- W₂O₃(PO₄)₂ [#62], F_O center, crystallographic site 4c, frac. coords. [0.49, 0.25, 0.11]: DD-RSH-CAM (remark: further charges may be stable) (0/+) charge transition level above the VBM 4.09 eV, (0/+) charge transition level below the CBM 1.65 eV
- Ga₃AlN₄ [#8], Va_N center, 2a (0.44, 0, 0.77): DD-RSH-CAM (2+/3+) charge transition level above the VBM 0.80 eV, (2+/3+) charge transition level below the CBM 3.47 eV, (+/2+) charge transition level above the VBM 0.85 eV, (+/2+) charge transition level below the CBM 3.41 eV, (0/+) charge transition level above the VBM 3.75 eV, (0/+) charge transition level below the CBM 0.51 eV
- Ba₃(BO₃)P [#194], Va_P center: r2SCAN with HSE06 band edges (remark: further charges may be stable) (+/2+) charge transition level above the VBM 0.89 eV, (+/2+) charge transition level below the CBM 1.38 eV
- BiInTeS2 [P21/m], Sn on In's site: HSE (remark: further charges may be stable) (-/+) charge transition level above the VBM 1.30 eV, (-/+) charge transition level below the CBM 0.31 eV
- emplectite (BiCuS₂), Va_S center, crystallographic site 4c, frac. coords. [0.38, 0.25, 0.68]: DD-RSH-CAM (remark: further charges may be stable) (0/2+) charge transition level above the VBM 0.57 eV, (0/2+) charge transition level below the CBM 0.90 eV
- gallium nitride, Nᵢ-Fe_Ga associate: r²SCAN (+/2+) charge transition level above the VBM -0.16 eV, (0/+) charge transition level above the VBM 1.03 eV, (-/0) charge transition level above the VBM 2.33 eV
- AgCuGa₂O₄ [#187], Ga_Cu center: HSE (remark: further charges may be stable) (+/2+) charge transition level above the VBM 0.44 eV, (+/2+) charge transition level below the CBM 1.20 eV, (0/+) charge transition level above the VBM 1.20 eV, (0/+) charge transition level below the CBM 0.44 eV
- anatase (titanium dioxide), Y_Ti-Nb_Ti associate: r²SCAN (0/+) charge transition level above the VBM 0.21 eV